Simulation summary

PBE predicts that gamma′-TaCo3(111) (4.1-Å-thick slab) (remark: doubtful: it includes the strain energy of another functional's geometry) has a γ_surf of 2.87 J m⁻².

PET-OMat-S (machine-learned potential) predicts that ordered W0.5Mo0.5Sb(11-20) (space group #187) (3.6-Å-thick slab) has a γ_surf of 1.27 J m⁻².

rev-vdW-DF2 gives NiSi2(111) (space group #225) (12.4-Å-thick slab) (remark: doubtful: it includes the strain energy of another functional's geometry) a γ_surf of 1.23 J m⁻².

PET-OMat-S (machine-learned potential) predicts that WMo2Si6(001) (space group #21) (13.2-Å-thick slab) has a γ_surf of 1.62 J m⁻².